Computed values

With HSE06 hybrid DFT, we obtain for monoclinic Au6La5Sr in C2/m an electronic DOS in a window of about ±0.4 eV centered on the Fermi energy of 0.621 states/eV per atom.
Calculations on monoclinic Mg2SSe4TeZn4 in Cm with MACE-MPA-0 (machine-learned potential) yield a polycrystalline transverse sound velocity of 2.192 km/s and a ΘD (elastic) of 248.8 K.
With MS2, we obtain for orthorhombic Ca2Ge4Ir3Ni in C222 an electronic DOS in a window of about ±0.4 eV centered on the Fermi energy of 0.540 states/eV per atom.
Calculations on trigonal LiLuSTe in P3m1 with DFT (PBEsol) yield a theoretical max. energy gap near EF of 1.518 eV and a theoretical HOMO-LUMO energy gap ΔEHL of 1.518 eV.
With HSE06 hybrid DFT, we obtain for the (010) facet of orthorhombic Ag5Al in Cmmm (18.1 Å thick layer) (remark: doubtful: it includes the strain energy of another functional's geometry) a surface energy per unit area of 0.89 J/m².
Calculations on Pb substituting for Al in YGaAl2 in P4/mmm (1 in 16) with DFT (PBEsol) yield an electronic DOS in a window of about ±0.4 eV centered on the Fermi energy of 0.354 states/eV per atom.
With DFT (PBEsol), we obtain for the (110) surface of ZrTiO4 in I41md (4.7 Å film) a conduction band minimum below the vacuum level of 3.90 eV.
Calculations on NaIrPb2O6 in R3 with r2SCAN-L yield an electronic DOS in a window of about ±0.4 eV centered on the Fermi energy of 0.401 states/eV per atom.
With vdW-DF-C09, we obtain for trigonal Co5Fe2Ni3 in P3m1 (remark: doubtful: it includes the strain energy of another functional's geometry) an E_form of 0.03 eV/atom.
With r2SCAN meta-GGA, we obtain for a neutral W-on-Ga antisite in tetragonal GaSi3W2 in P4mm (24-atom supercell) a mean radial shift ⟨Δr⟩ of the defect's first neighbours (negative if inward) of 0.009 Å and a largest host-atom relaxation distance of 0.066 Å.
Calculations on rhombohedral LuS2Tl in R-3m with r2SCAN meta-GGA yield an a of 3.929 Å and a length of lattice vector c of 22.54 Å. In the lab, it shows a = 3.98, c = 22.59 Å (alpha-NaFeO2 type).
Calculations on monoclinic Br5ClLa4 in C2/m with DFT (PBEsol) yield a lowest zone-centre optic mode frequency (negative when imaginary) of 44.10 cm-1.
Calculations on orthorhombic Cu6HfZr in Pmm2 with optB88-vdW yield an electronic DOS in a window of about ±0.4 eV centered on the Fermi energy of 0.493 states/eV per atom.
Calculations on the (11-20) facet of rhombohedral AsCdSbSn in R3m (8.9 Å thick layer) with r2SCAN meta-GGA yield a conduction band minimum below the vacuum level of 4.41 eV.
Calculations on a Te-on-P substitution (site 2 of 3) in monoclinic In6N2P3Sb in Pm (1 out of 6) with r2SCAN+SOC yield an electronic DOS in a window of about ±0.4 eV centered on the Fermi energy of 0.141 states/eV per atom.
With r2SCAN meta-GGA, we obtain for a Pt-on-Cu substitution in monoclinic CuNi2Ru in Cm (1 out of 9) an a of 4.451 Å, a b-axis lattice constant of 2.569 Å, a length of lattice vector c of 8.436 Å, a mean distance between the dopant and its 12 nearest neighbours of 2.608 Å and a per-atom volume change ΔV/V0 of 0.944 %.